Compound, Symmetry, Theory, Remark, Energy of mixing from MgCdZn2O4 and MgCdCu2O4 in the Pm structure [meV/atom]
MgCdZnCuO₄, Pm, DFT-PBE, doubtful: it includes the strain energy of another functional's geometry, 12.41